First-principles data

Within r²SCAN, the (114) Bi3SnPd12 surface (P4/mmm) is found to have a work function of 4.49 eV.
the (100) AlInAu2 surface (P21/m) was studied in r²SCAN, where its work function equals 4.32 eV.
Within r2SCAN+rVV10, the (111) PbLa3O surface (Pm-3m) is found to have a work function of 3.25 eV.
the (10-12) Mn2Nb Laves phase surface was studied in r²SCAN, where its work function equals 3.91 eV.
Within r²SCAN, the (110) Ru5TaSc4 surface (P4/mmm) is found to have a work function of 4.15 eV.
Within r2SCAN+rVV10, the (10-3) Pd5Se4 surface (P21/c) is found to have a work function of 5.36 eV.
Within r²SCAN, the (10-1) Bi4HgPd6Sr surface (P-1) is found to have a work function of 3.58 eV.
the (101) Bi5S7 surface (C2/m) was studied in r2SCAN+rVV10, where its work function equals 4.21 eV.
the (01-18) NbTa2C2 surface (R-3m) was studied in PBEsol, where its work function equals 3.74 eV.
the (107) Ta3Si4 surface (I4/mmm) was studied in r²SCAN, where its work function equals 4.63 eV.
the (101) CuHfGe surface (Pnma) was studied in r²SCAN, where its work function equals 4.60 eV.
Within r²SCAN, the (301) Ga2Mo surface (Fddd) is found to have a work function of 4.35 eV.
the (110) Au4La surface (I4/mmm) was studied in r²SCAN, where its work function equals 4.78 eV.
the (112) PdPt2Si surface (Cmcm) was studied in r²SCAN, where its work function equals 5.24 eV.
the (10-14) Mo5Ta2 surface (R-3m) was studied in r²SCAN, where its work function equals 4.18 eV.
Within r²SCAN, the (102) ThCr2Si2-type Co2LaSi2 surface is found to have a work function of 4.05 eV.